formula  space group  system  functional  remark  result
silanol-terminated SiO₂ (α-cristobalite, (101) face) with 4.9 single ≡Si–OH sites per nm²  -  C atom (in a molecule with no bond to the surface; bonded to 3 H and C) of intact adsorbed BuPO3H2, coverage 0.61 per nm²  r2SCAN ΔSCF on r2SCAN+rVV10 geometries  not checked against measurements  core-level C 1s binding-energy shift (relative to C bonded to 3 H and C in gaseous BuPO3H2) -0.28 eV; initial-state part of the C 1s shift (relative to C bonded to 3 H and C in gaseous BuPO3H2) 0.17 eV; final-state (screening) part of the C 1s shift (relative to C bonded to 3 H and C in gaseous BuPO3H2) -0.45 eV
Pt(111), with a quarter layer of O in fcc hollows (2×2)  -  etch step HBr(g) → Br (on 1 Pt) + H (on 1 O) (HBr splitting its H-Br bond, starting over Pt and O), 1.07 nm² cell  rev-vdW-DF2//r2SCAN+rVV10  not checked against measurements; its electronic state is in doubt  E_ads before reaction (negative = bound) -0.46 eV; ΔE_rxn (separated reactants → product) -1.15 eV
gaseous GaMe2(vinyl)  -  name: dimethyl(vinyl)gallium  ωB97M-V//ωB97X-D3(BJ)  not checked against measurements  IP_vert 9.60 eV; adiabatic ionization potential 8.64 eV
5-layer stack of MoS2 in AbA BcB CaC AbA CaC stacking  -  sites lettered from the bottom, anions in capitals  rev-vdW-DF2  not checked against measurements  energy of the valence band top measured from the vacuum level above -5.514 eV; E_CBM − E_vac (top side) -4.602 eV
the gas-phase dissociative ionization e⁻ + RhF(CO)3 → RhF(CO)2 + CO⁺ + 2 e⁻  -  -  CCSD(T)//ωB97X-D3(BJ)  not checked against measurements  0 K thermochemical threshold energy 15.24 eV
single N-for-O substitution in amorphous-phase InGaZnO₄  -  at an O site originally bonded to Ga at 1.81 Å, Zn at 2.00 Å, In at 2.10 Å, Fermi level at the conduction band minimum, against ½N2 and ½O2  r²SCAN  a learned potential made the glass; not checked against measurements, and a related check on crystals missed; a single hole may be bound too weakly; one site in one model  E_form, charge state 0 4.74 eV
the gas-phase dissociation SiF3(SMe) → SiF3 + SMe  -  -  CCSD(T)//ωB97X-D3(BJ)  not checked against measurements  bond dissociation energy (BDE) at 0 K 4.03 eV
clean (100)-oriented TiN surface  -  tetrakis(dimethylamido)molybdenum adsorbed on a full inhibitor layer of aniline (bound by aniline → C6H6N* + ½ H2; 4.5 per nm²), less one molecule per cell,, 1.78 nm² cell  transition-state theory on optB88-vdW//r2SCAN+rVV10  not checked against measurements; with estimated vibrations  Arrhenius activation energy of molecular desorption at 250 °C 0.96 eV; log10[k_des,mol (s⁻¹)] at 150 °C 7.2; log10[k_des,mol (s⁻¹)] at 250 °C 9.4; log10[k_des,mol (s⁻¹)] at 350 °C 10.9
the gas-phase dissociative electron attachment e⁻ + 1-C4F8 → CF2CFCF2CF2 + F⁻  -  parent molecule: octafluoro-1-butene  PBE0-D3(BJ)//ωB97X-D3(BJ)  not checked against measurements  0 K thermochemical threshold energy 1.95 eV
single Mg adatom on Si(111), with one CH3 on each top Si atom  -  -  GGA-PBEsol  the same calculation in r2SCAN+rVV10 missed its lab check on barriers  Ed (hopping, easiest direction) 0.003 eV
gaseous C6HF5  -  name: pentafluorobenzene  r2SCAN-D4//ωB97X-D3(BJ)  -  adiabatic ionization potential 9.16 eV
silver incorporated on the molybdenum sublattice at the [1-10]-axis (112) symmetric tilt grain boundary of C11b-phase MoSi₂  -  1.22 solute atoms per nm²  PBEsol + Landauer transport  the same calculation in r2SCAN missed its lab check on pure metals' clean boundaries; may not be converged; sensitive to the cell, as the crystal has few channels  segregation-induced change in GB specific resistance -3.8 fΩ m²; area-normalized resistance 9.92 fΩ m²; mean electron reflection probability 58.9 %; Landauer conductance per unit area 0.05934 ×10¹⁵ S/m²
lone Y atom on a substrate-free h-BN monolayer having a single vacancy at an B site  -  at the transition state for passing through  r2SCAN+rVV10  -  magnitude of z relative to the sheet midplane 0.12 Å; Bader charge of Y 2.03 e; atomic moment of yttrium by Hirshfeld analysis 0.00 μ_B; total magnetic moment 0 μ_B; minimum Y–N separation 2.05 Å; minimum Y–B separation 2.64 Å
gaseous triisobutylaluminium (Al(iBu)3)  -  C atom (bonded to 3 H and C; one of 6 alike), isolated molecule  r2SCAN+rVV10  -  C-H bond distance 1.09 Å; bonded C–C distance 1.53 Å
the gas-phase reaction HfCpCl3 + Si(O)(OSiH3)2 → Hf(OSiCl(OSiH3)2)CpCl2  -  second reactant: a molecular model of a silanone, which is an Si=O; surface modeled: silica  ωB97X-D3(BJ)  -  Hf–Cl bond distance (reacting bond, first reactant) 2.35 Å; BO_Mayer(Hf–Cl) of the reacting bond in reactant 1 1.10; Hirshfeld charge of Hf in the first reactant 0.56 e
RuAl(110) (clean surface)  -  N atom (bonded to 3 C, and to Ru of the surface) of intact adsorbed NMe3, coverage 1.00 per nm²  RPBE ΔSCF on r2SCAN+rVV10 geometries  its lab check passed, but had no case like this  N 1s core-electron binding energy (CEBE) from EF on a scale anchored to one measured line 400.19 eV
gaseous CrCl2⁺  -  quartet, cation of: chromium dichloride  ωB97X-D3(BJ)  -  harmonic wavenumber of normal mode 1 of 3 in order of increasing frequency 94 1/cm; harmonic wavenumber of normal mode 2 of 3 in order of increasing frequency 464 1/cm; harmonic wavenumber of normal mode 3 of 3 in order of increasing frequency 581 1/cm
NiSi(010) (clean surface, Pnma indexing, b = shortest axis)  -  surface Ni atom (bonded to 4 Si, and to O of the adsorbate; 0.1 Å above the adsorbate-free surface's top heavy atom) beside intact adsorbed EtCOOH, coverage 0.89 per nm²  r2SCAN ΔSCF on r2SCAN+rVV10 geometries  its lab check passed, but had no case like this; the thin slab distorts; the surface is metastable, as it has a lower form; its calibration, in a metal, may not carry over; at best metastable, as a reacted form is lower; a bond of the surface opens  Ni 2p3/2 core-electron binding energy (CEBE) from EF on a scale anchored to one measured line 852.83 eV
amorphous HfO₂ with 6.7×10¹⁴ OH/cm²  -  reaction Hf(MeCp)2Me2 → Hf(MeCp)2Me* + Me* (Hf(MeCp)2Me2 = dimethylbis(methylcyclopentadienyl)hafnium), 1.19 nm² cell  ωB97M-V//r2SCAN+rVV10  r2SCAN+rVV10 missed its lab check on barriers; a lower path may exist; crowded by its periodic images; one patch of a glass that a learned potential made; other bonds change too  ETS − EIS, with the adsorbed state as initial state (IS) 1.56 eV
amorphous GeO2  -  reaction Ge-O + H2 → Ge-H + H-O of one molecule with one Ge-O bond, at one 1.76 Å bond picked as typical, with the attacked Ge bonded to 4 O, and the leaving O to 2 Ge at an angle of 126° to the bond  r2SCAN+rVV10  this method missed its lab check on reaction energies; a learned potential made the glass; reducing the cations instead may be far more favourable  reaction energy ΔE referenced to the isolated molecule and the bare glass, negative if favorable 0.48 eV
the (-101) twin boundary in β-Ga2O3  -  -  GGA-PBEsol  not checked against measurements  W_sep (work of separation) 1.63 J/m2
Be-doped tetragonal (P42/nmc) Hf₀.₅Zr₀.₅O₂ with Be on 3.12% of cation sites and compensating vacancies on 1.56% of O sites  -  clamped to the polar phase's (001) plane at -2% biaxial strain, in its own lowest orientation, one quasi-random Zr16Hf15BeO63 cell  r2SCAN+rVV10  -  average dynamical charge of Be, Born (transverse) 2.02 e; average dynamical charge of Hf, Born (transverse) 5.27 e; average dynamical charge of Zr, Born (transverse) 5.37 e; average dynamical charge of O, Born (transverse) -2.65 e
gaseous Ta(SH)4⁻  -  anion of: tetrakis(sulfanyl)tantalum  ωB97M-V//ωB97X-D3(BJ)  a ground state's spin is unsure; spin-contaminated  multiplicity of the electronic ground state 1
gas-phase reaction B(NHMe)3 → BH(NHMe)2 + HN=CH2  -  -  ωB97M-V//PBE0-D3(BJ)  not checked against measurements  enthalpy of reaction at 298 K 176.4 kJ/mol; reaction Gibbs free energy at 298 K and 1 bar 126 kJ/mol; reaction Gibbs free energy at 500 K and 1 bar 92 kJ/mol; reaction Gibbs free energy at 700 K and 1 bar 59 kJ/mol
TaTiN₂  I4₁/amd  vacancy-assisted diffusion of substitutional cobalt on nitrogen sites, an ordered alloy  RPBE on r2SCAN geometries  not checked against measurements  Eb(solute–vacancy), with Eb > 0 for attraction 0.31 eV
SiH2I2 adsorbed on Si-terminated MnP-type RhSi(011) (axes b < a < c)  -  -  rev-vdW-DF2  some starts fell apart, so it may be short-lived  shortest adsorbate-to-substrate I–Rh bond distance 3.21 Å; d(I–Si) in the adsorbate 2.48 Å; length of the longest Si-H bond within the adsorbed species 1.53 Å
W(110)/a-Al₂O₃/W(110) stack with 6.2 extra O atoms per nm²  -  O atom (bonded to 3 Al at 1.76 to 1.84 Å; 5.3 Å into the amorphous Al2O3 from the electrode's outer plane) in a stack  r2SCAN ΔSCF  atoms' shifts narrowly missed their lab check; one small model of the interface; the stack has a lower, rebuilt form; the shift's zero is unsure by a few tenths of an eV  O 1s XPS chemical shift referenced to the average binding energy of amorphous Al₂O₃ sites 3 to 5.5 Å from the metal 0.28 eV
a-In–Ga–Zn–O with cation ratio In:Ga:Zn = 2:1:1  -  In atom (neighbours O at 2.11, 2.15, 2.16, 2.18, 2.23 and 2.33 Å; nearest metal In at 3.07 Å; 3.88 Å from the defect) at an O vacancy (charge +1; the missing O was bonded to 2 In and 2 Zn; nearest metals In at 2.1 Å, Zn at 2.2 Å, In at 2.3 Å, Zn at 2.5 Å and Zn at 3.5 Å)  LAK on r2SCAN geometries  a learned potential made the glass; it may ionize in a larger cell; this form is never the stable one in HSE06  s-like net spin within the atom's PAW radius 0.002 electrons; p-electron spin moment of the atom within its PAW sphere -0.001 electrons; on-site d spin population (PAW sphere) 0.000 electrons
added Al atom in a-Ti₃₅Al₁₅N₅₀  -  relaxed from the largest voids, mean over sites  RPBE on r2SCAN geometries  the same calculation in r2SCAN missed its lab check; a learned potential made the glass; single hops understate the barrier to diffusion  activation energy of the lowest-barrier elementary jump 1.07 eV; transition-state solution energy for the easiest hop, relative to bulk aluminum 1.70 eV
a-Si₃N₄ surface bearing 4.3 NH₂ groups and 4.3 NH groups per nm²  -  reaction [C2H3O2]* + Ru(dmbd)(CO)3 → [C2H3O2]Ru(dmbd)(CO)2* + CO (Ru(dmbd)(CO)3 = tricarbonyl(2,3-dimethylbutadiene)ruthenium) at a full inhibitor layer of acetic acid (bound by AcOH + NH2* → C2H3O2* + NH3; 4.3 per nm²), 1.16 nm² cell, gas at 10 Pa  transition-state theory on optB88-vdW//r2SCAN+rVV10  not checked against measurements; from a constrained structure, not a true saddle; its edge-sharing tetrahedra may be unusually reactive; one patch of a glass that a learned potential made; the slab has a lower form; the true top may be higher; with estimated vibrations  log10 k_fwd (k_fwd in s⁻¹, adsorbed reactant) at 250 °C -7.4
MFM capacitor at V = 0 (film: Pca21 Hf₀.₅Zr₀.₅O₂ (111), both electrodes: Ru (0001))  -  6 cation planes thick, ordered alloy, hcp Ru strained to fit the film, abrupt single-domain model, polarization counted from cubic fluorite, with 1/4 O removed for each outermost cation at its top interface, polarized away from the top interface  LDA on r2SCAN+rVV10 geometries  not checked against measurements  change in electron barrier height at the top interface relative to the stoichiometric interface -0.14 eV
sapphire (alumina)  -  carbon substituting for aluminum paired with an oxygen self-interstitial (C(Al)–Oᵢ), charge +2, spin 1/2, about C1 symmetry, nucleus: Al with 6 O at 1.79 to 2.10 Å, 1.93 Å from the atom with the most spin  r2SCAN on HSE06 geometries  the isotropic part lacks core polarization  ²⁷Al Fermi contact coupling A_iso -13.5 MHz; axial part b of the aluminum-27 hyperfine interaction (A∥ = A_iso + 2b) 0.83 MHz